{"formula": "one Mg adatom at the triangular-microfaceted B step of the Ag(111) surface", "xc": "transition-state theory on RPBE with r2SCAN+rVV10's prefactor", "remark": "the same calculation in r2SCAN+rVV10 missed its lab check on barriers", "hopping rate per path along the step edge, at its foot, at 25 °C [s⁻¹]": 2.7e+09, "hopping rate per path along the step edge, at its foot, at 100 °C [s⁻¹]": 1.1e+10, "hopping rate per path along the step edge, at its foot, at 250 °C [s⁻¹]": 5.1e+10, "hopping rate per path along the step edge, at its foot, at 400 °C [s⁻¹]": 1.2e+11}